Calculated properties

Compound & Symmetry & Case & Method & Remark & d_NN(Sc–O) at q = +3 [angstrom] & Sc off-site displacement, q = +3 [angstrom] \\
\hline
anatase titanium(IV) oxide & I4₁/amd & Sc on the Ti site (Sc_Ti) & DD-RSH-CAM & this charge state isn't settled & 1.93 & 0.18 \\